DFT results

tetragonal Rh14MnNb (P4/mmm) by DFT-r2SCAN => magnetic moment per atom 0.00 μB/atom
rhombohedral FeCaLi3N3 (R-3) by DFT-r2SCAN => magnetic moment per atom 0.38 μB/atom
monoclinic PaMnO5 (C2/c) by DFT-r2SCAN => magnetic moment per atom 0.29 μB/atom
tetragonal RuCo4Zr5 (P4/mmm) by DFT-r2SCAN => magnetic moment per atom 0.40 μB/atom
monoclinic Au8Cu2Ni (C2/m) by DFT-r2SCAN => magnetic moment per atom 0.00 μB/atom
hexagonal In2AuSr3Ba3 (P-62m) by DFT-r2SCAN => magnetic moment per atom 0.21 μB/atom
monoclinic Ru3Ba2O8 (C2/m) by DFT-r2SCAN => magnetic moment per atom 0.00 μB/atom
MgMn5O7F (R3m) by r2SCAN+U => magnetic moment per atom 0.00 μB/atom
rhombohedral PuY3Na3Se8 (R-3m) by r2SCAN+rVV10 => magnetic moment per atom 0.00 μB/atom
tetragonal Cr12Ga2Mn3Se24 (I-4m2) by DFT-r2SCAN => magnetic moment per atom 1.24 μB/atom
monoclinic PuBiRb2S4 (P2/m) by r2SCAN+rVV10 => magnetic moment per atom 0.00 μB/atom
rhombohedral GdCsPo2 (R-3m) by r2SCAN+rVV10 => magnetic moment per atom 0.00 μB/atom
monoclinic ordered Cs1.5Li0.5PuSe3 (C2/m) by r2SCAN+rVV10 => magnetic moment per atom 0.67 μB/atom
monoclinic Ti5MgO10 (P21/m) by r2SCAN+U => magnetic moment per atom 0.00 μB/atom
CaTa2F11 (Ibam) by DFT-r2SCAN => magnetic moment per atom 0.07 μB/atom
tondiite (Cu3MgO6H6Cl2) by DFT-r2SCAN => magnetic moment per atom 0.00 μB/atom
monoclinic C6H14Cl2MnN2O4 (P21) by r2SCAN+rVV10 => magnetic moment per atom 0.00 μB/atom
monoclinic BiEuO2I (P21/m) by DFT-r2SCAN => magnetic moment per atom 1.40 μB/atom
monoclinic CuNi2Ba8 (C2/m) by DFT-r2SCAN => magnetic moment per atom 0.05 μB/atom
monoclinic Ti5Te8 (C2/m) by r2SCAN+rVV10 => magnetic moment per atom 0.00 μB/atom
SrMn2P4 (I4/mmm) by DFT-r2SCAN => magnetic moment per atom 0.00 μB/atom
tetragonal NiCo2Ge (P4/mmm) by DFT-r2SCAN => magnetic moment per atom 0.00 μB/atom
monoclinic Ir4RuCr (C2/m) by DFT-r2SCAN => magnetic moment per atom 0.00 μB/atom
monoclinic PuNpTlO6 (C2/m) by r2SCAN+U => magnetic moment per atom 0.33 μB/atom